DFT results

| compound | space group | theory | largest local d moment surviving at long times in the paramagnet [Bohr magnetons] | maximum equal-time d-shell moment [Bohr magnetons] |
|---|---|---|---|---|
| NbCr2Se6 | C2/m | PBEsol+DMFT | 2.922 | 3.216 |